rev-vdW-DF2 run on bare WC(0001), ending in W, ordered monolayer of the thiol C8H18S (R-SH → RS* + ½ H2, R = octyl), 3.9 molecules per nm², 2 per cell (remark: this kind of calculation missed its lab check; such tilts were far too large) finished: average tail tilt angle from the surface normal = 44 °
rev-vdW-DF2 run on unmodified palladium (111), ordered monolayer of the carboxylic acid C7H6O2 (R-COOH → RCOO* + ½ H2, R = phenyl), 4.36 molecules per nm², 2 per cell (remark: this kind of calculation missed its lab check; r2SCAN+rVV10's magnetism here may be an artefact; such tilts were far too large) finished: average tail tilt angle from the surface normal = 8.5 °